We ran r2SCAN+rVV10 and r2SCAN on K2AuSb in Cmcm and found that its mean longitudinal optical phonon energy is 13 meV.
We ran r²SCAN on ordered ZnSe0.25S0.75 in P-43m, no. 215 and found that its mean longitudinal optical phonon energy is 39 meV.
We ran r²SCAN on LiErSe2 (lithium erbium selenide) in R-3m, no. 166 and found that its mean longitudinal optical phonon energy is 33 meV.
When sodium tellurate(IV) in P2_1/c, no. 14 is calculated with r²SCAN, the mean longitudinal optical phonon energy is 48 meV.
When Ba2Sr2BiSbO in I4mm is calculated with r2SCAN+rVV10 and r2SCAN, the mean longitudinal optical phonon energy is 20 meV.
When LiAlTe2 in I-42d is calculated with r2SCAN+rVV10 and r2SCAN, the mean longitudinal optical phonon energy is 40 meV.
We ran r²SCAN on ordered Mg0.5Zn0.5O in I-42d, no. 122 and found that its mean longitudinal optical phonon energy is 77 meV.
We ran r2SCAN+rVV10 and r2SCAN on Cd5Se4S in P3m1 and found that its mean longitudinal optical phonon energy is 28 meV.
We ran r2SCAN+rVV10 and r2SCAN on SrLaAsTe in R3m and found that its mean longitudinal optical phonon energy is 23 meV.
We ran r²SCAN on Ca3Ge2P4 in P21/c and found that its mean longitudinal optical phonon energy is 37 meV.
We ran r2SCAN+rVV10 and r2SCAN on FRhSe in P3m1, no. 156 and found that its mean longitudinal optical phonon energy is 35 meV.
We ran r²SCAN on InMg2N4Sb in Pmn2_1, no. 31 and found that its mean longitudinal optical phonon energy is 78 meV.
When CaSe2Te2Y2 in P2/m, no. 10 is calculated with r2SCAN+rVV10 and r2SCAN, the mean longitudinal optical phonon energy is 27 meV.
We ran r²SCAN on F3PS4Sn3 in R3, no. 146 and found that its mean longitudinal optical phonon energy is 29 meV.
We ran r2SCAN+rVV10 and r2SCAN on o-silicon diphosphide in Pbam, no. 55 and found that its mean longitudinal optical phonon energy is 54 meV.
We ran r2SCAN+rVV10 and r2SCAN on LiTcO4·3H2O in P6_3mc, no. 186 and found that its mean longitudinal optical phonon energy is 67 meV.